Computed values

When MnFe₃Al₄(112) (space group I4/mmm) is calculated with r²SCAN, the workfunction is 4.40 eV.
We ran r²SCAN on La₂Cu₂Al(110) (space group C2/c) and found that its workfunction is 2.26 eV.
When the (10-12) surface of ZnTi4N3 (space group P63/mmc) is calculated with r²SCAN, the workfunction is 3.29 eV.
When Hf₂TcAl(331) (space group Fm3̄m) is calculated with r²SCAN, the workfunction is 4.13 eV.